Calculations on Zn6Pd48As (space group Pmm2, #25) with r2SCAN (remark: the magnetic order is undecided) yield a maximum local magnetic moment of 0.45 μB, a μ_0M_s of 0.11 T, a modulus of the electron spin polarization P(EF) of 29 % and a ferromagnetic stabilization energy relative to the lowest competing magnetic order of 0.0 meV per magnetic atom.
With PBEsol, we obtain for Ti3V2Si3 (space group P63/mcm) a theoretical density of 4.89 g/cc, an energy relative to competing phases of -29 meV per atom and a density of states at the Fermi level of 0.81 per eV per atom.
Calculations on C12As4N12BrF31(100) surface (space group P1, #1) with r2SCAN+rVV10 yield a surface energy σ of 0.12 J m⁻².
Calculations on Re2TiSi2 (space group I4/mmm, #139) with r2SCAN yield a theoretical smallest direct band-gap energy Eg,dir of 0.25 eV.